Simulation summary

self-trapped-hole peroxide center with net charge +2 in amorphous Ga-Zn mixed oxide ([Ga]:[Zn] = 1:2), on atoms within a few Å of an O site at the top of the valence band, originally bonded to Zn at 1.86 Å, Zn at 1.87 Å, Zn at 1.87 Å by hybrid DFT (HSE06) (remark: a learned potential made the glass; not checked against measurements, and a related check on crystals missed; one site in one model) -> E$_{CBM}$ - E(2+/0) 2.45 eV, E(2+/0) - E$_{VBM}$ 0.10 eV
a-In–Ga–Zn–O with cation ratio In:Ga:Zn = 2:1:1, O atom (bonded to 2 In, 1 Ga and 1 Zn at 1.96 to 2.16 Å), defect-free, quenched sample 2 by LAK on r2SCAN geometries (remark: such values missed their lab check; a learned potential made the glass) -> electric quadrupole coupling constant C_Q of the O-17 nucleus -2.36 MHz
the gas-phase silylation ScCp2Cl + SiH4 → Sc(SiH3)Cp2 + HCl by ωB97X-D3(BJ) -> molar activation entropy from infinitely separated reactants along the singlet reaction path at 1 bar and 298 K -145.9 J/(mol K), zero-point energy correction to the activation enthalpy from separated reactants (singlet pathway) -1.4 kJ mol⁻¹
aqueous conversion of [Cu(C7H6N2)(OH)(H2O)3]⁺ (square pyramidal, doublet, ligand bound by 1 ring N, protonated at ring N) to [Cu(C7H6N2)(OH)(H2O)3]⁺ (trigonal bipyramidal, doublet, ligand bound by 1 ring N, protonated at ring N), ligand, in any protonation state: benzimidazole by ωB97M-V/SMD//B3LYP-D4 with 12 explicit outer waters and a learned potential's vibrations (remark: not checked against measurements; unsure by about 10 kJ/mol) -> standard-state Gibbs free energy change (25 °C) 2.0 kJ mol⁻¹
substitutional aluminum on the hafnium site in a monoclinic HfO$_2$(010) capacitor with two Mo(110) electrodes and 5.6 extra oxygen atoms per square nanometer, 8.0 Å from the electrode's outer plane at interface 1, in the monoclinic HfO2, at a site bonded to 7 O, 9.4×10¹³ per cm² by hybrid DFT (HSE06) (remark: one site in one model; a hybrid's energy for a metal is a doubtful reference; not checked against measurements) -> ΔH$_f$ at the electrode Fermi level vs. fcc Al and hcp Hf 2.45 eV
gaseous GaCl2H in the saturated vapor over solid Ga2Cl4H2, molecular crystal, space group C2/c, 2 formula units per primitive cell by r2SCAN-D4//rev-vdW-DF2 (remark: the same calculation in rev-vdW-DF2 missed its lab check on differences between like compounds; melting and decomposition are ignored; a very soft mode may overstate the entropy and pressure) -> vapour-phase mole fraction at the temperature where the vapour pressure reaches 1 Torr 0.00041
gas-phase dissociative electron attachment e⁻ + SiCl2(PMe3) → SiCl(PMe3) + Cl⁻ by PBE0-D3(BJ)//ωB97X-D3(BJ) (remark: not checked against measurements) -> reaction threshold energy from thermochemistry at 0 K 0.65 eV
sinoite (Si$_2$N$_2$O), F$_\text{O}$–V$_\text{Si}$ center, charge -1, spin 1, about C1 symmetry, nucleus: Si with 1 O at 1.62 Å and 3 N at 1.69 to 1.74 Å, 3.41 Å from the atom with the most spin by hybrid DFT (HSE06) -> N↑ − N↓ in the atom's Voronoi cell 0.004 electrons, atomic s spin population ρ$_s$ (PAW sphere) -0.004 electrons, site-projected net spin of p character (PAW sphere) -0.006 electrons, integrated d spin density inside the atomic PAW sphere 0.008 electrons
InGaZnO$_4$ (amorphous, low density, 4.75 g/cm³), Zn atom (with a share of the trapped electrons; neighbours O at 1.91 Å; nearest metal Zn at 2.35 Å; 4.54 Å from the defect) at an O vacancy holding one H (charge -1; as H on metal; the missing O was bonded to 1 In, 2 Ga and 1 Zn; nearest metals Ga at 1.9 Å, Ga at 2.2 Å, In at 2.3 Å, Ga at 2.9 Å and Zn at 3.0 Å) by DFT (r2SCAN) (remark: such values missed their lab check; a learned potential made the glass; metals trap two of the electrons, and in HSE06 such forms are almost never as stable as charge +1) -> C_Q (e²qQ/h) of ⁶⁷Zn -47.8 MHz, EFG tensor asymmetry 0.10
single gas-phase pair of neutral Ne and Ni atoms, lowest electronic state found, head-on collision, by centre-of-mass energy by scalar-relativistic r2SCAN (remark: not checked against measurements) -> classical turning point at 1000 eV 0.4084 Å, classical turning point at 3000 eV 0.2655 Å
amorphous Ga$_2$O$_3$, Ga atom (bonded to 5 O at 1.81 to 2.11 Å), defect-free, quenched sample 1 by HSE06 on r2SCAN geometries (remark: such values missed their lab check; a learned potential made the glass) -> ⁷¹Ga quadrupolar coupling constant C_Q 22.4 MHz
SiHN(CH$_3$)$_2$* → N(CH$_3$)$_2$* + SiH* on Co/Si-terminated CoSi(100) by RPBE//rev-vdW-DF2 (remark: not checked against measurements) -> ΔE$_r$ (each adsorbed species calculated separately) 0.14 eV
(101)-oriented α-cristobalite SiO$_2$ with 4.9 single surface silanol groups per square nanometer, etch step (*NH)(*O)2SiF + HF(g) + NH3(g) → (*NH)(*O)SiF2 + *OH + NH3(g) (HF breaking the Si-O back bond, with NH3 as the proton's relay; NH in place of one of the site's O neighbours), 1.63 nm² cell by RPBE//r2SCAN+rVV10 (remark: r2SCAN+rVV10 missed its lab check on barriers; a barrierless path may exist; a lower adsorbed state, with the proton already passed, may exist; the saddle may be that of another motion) -> reaction barrier measured from the adsorbed initial state 1.26 eV
the a fault with a vector of about [0.45 -0.41 0.5], which began as the Al-rich antiphase boundary on (2 1 0) with displacement vector 1/2[1 -1 1] in CsCl-type RuAl by LAK + Landauer transport (remark: the same calculation in r2SCAN missed its lab check on pure metals' clean boundaries; it slid to another displacement vector as it relaxed) -> RA product 2.08 fΩ m², average reflection probability R 73.4 %, Landauer conductance per unit area 0.3527 ×10¹⁵ S/m²
α-Si$_3$N$_4$, point defect Al$_\text{Si}$, on the 6c site with 4 N neighbours at a mean 1.73 Å by DD-RSH-CAM -> d$_{min}$(Al–N), q = +1 1.79 Å, off-center displacement of Al (charge state +1) 0.07 Å, d$_{min}$(Al–N), q = 0 1.79 Å, off-center displacement of Al (charge state 0) 0.08 Å, d$_{min}$(Al–N), q = -1 1.81 Å, off-center displacement of Al (charge state -1) 0.02 Å
gaseous In(dmae), name: (2-dimethylaminoethoxo)indium by ωB97M-V//ωB97X-D3(BJ) -> In 5s component of the MO emptied upon vertical ionization 39 %, O 2p component of the MO emptied upon vertical ionization 25 %, In 5p component of the MO emptied upon vertical ionization 16 %, N 2p component of the MO emptied upon vertical ionization 6 %, C 2p component of the MO emptied upon vertical ionization 5 %, hole-orbital RMS radius (vertical ionisation) 2.1 Å
Cu2HgSnTe4 (I-42m) by DFT (r2SCAN) (remark: without dispersion, so weakly bound layers or chains may lie too far apart) -> length of lattice vector a 6.257 Å, c 12.367 Å [measured: a = 6.191 Å (tetragonal)]
CH$_3$OH* → CH$_3$O* + H* on Mo(110) precovered with 10.7 F/nm², 1.12 nm² cell by rev-vdW-DF2 (remark: this method missed its lab check on clean surfaces' barriers; the layer has a lower arrangement that the search missed; the barrier may be too high, as the path starts above the reactants' lowest state; counts from the reactant's rearranged layer; the top may be too high, as its layer is in a higher form than the reactant's) -> activation energy of the reverse reaction from the separately adsorbed products 1.98 eV, transition-state destabilisation relative to the clean surface, both energies referenced to the gas (positive = less stable) 0.31 eV
gas-phase reaction BCl2(NHtBu) → BCl2(NH2) + Me2C=CH2 by CCSD(T)//PBE0-D3(BJ) (remark: not checked against measurements) -> Δ‡H at 298 K (one step) 307.8 kJ mol⁻¹
polar orthorhombic (Pca21) HfO$_2$ with Y on 6.25% of the cation sites and Nb on 6.25% of the cation sites, (001) film at 0% biaxial strain, one quasi-random Hf28Y2Nb2O64 cell, single domain, axis 1 the long one and 3 along the polarization as counted from fluorite by DFT-LDA (remark: not checked against measurements) -> e$_{33}$ -1.51 C/m2, e$_{31}$ -1.34 C/m2, e$_{32}$ -1.39 C/m2, e$_{15}$ -0.16 C/m2, e$_{24}$ 0.76 C/m2
H loss from cyclo[CH$_2$CH$_2$CH$_2$CH$_2$CH$_2$CH$_2$CH$_2$CH$_2$]* to the surface, giving cyclo[CH$_2$CH$_2$CH$_2$CH$_2$CH$_2$CH$_2$CH$_2$CH]* + H*, on Cu(111) by RPBE//rev-vdW-DF2 (remark: not checked against measurements) -> ΔE$_r$ (each adsorbed species calculated separately) 1.31 eV
NiAl(110) with 4.3 Cl per nm² on its terrace, etch step *NiCl + *Cl → NiCl2(g) (the Ni is an adatom, and takes Cl from the terrace), 0.92 nm² cell by r2SCAN+rVV10 (remark: not checked against measurements) -> activation barrier relative to the initial state 0.13 eV
V_O–N complex near the a-SiO$_2$/a-InGaZnO$_4$ interface, model 2, 1.2 Å into the amorphous InGaZnO4 from interface 1 by DFT (r2SCAN) (remark: one site in one model; not checked against measurements) -> energy required to remove the N atom to a free neutral atom at fixed defect charge +1 4.07 eV, energy required to remove the N atom to a free neutral atom at fixed defect charge 0 4.41 eV
a free-standing (112) film of 6 cation layers cut from anatase (I41/amd) TiO2, with 1 × (O replaced by NH) on each face per 29 Å² cell by HSE06 on r2SCAN+rVV10 geometries (remark: not checked against measurements; these methods wrongly put other TiO2 phases below rutile) -> energy relative to the bulk rutile (P42/mnm) phase and free NH3 and H2O at 0 K 346.2 meV per cation, total energy of the uncleaved crystal relative to that of bulk rutile (space group P42/mnm) -91.7 meV per cation